First-principles data

Calculations on low cristobalite (silica) with PBEsol yield an E<sub>form</sub> of -2.73 eV/atom. When it is measured, the formation enthalpy is -909 kJ/mol, or -3.14 eV/atom (α-cristobalite, 298 K).